Calculated properties

PET-OMat-S (machine-learned potential) gives NiPdAu2In [P3m1] a formation energy of -0.08 eV/atom.